{"compound": "Cm4NiRh3", "space_group": "Pmm2", "method": "r²SCAN", "N(EF) [per eV per atom]": 0.43}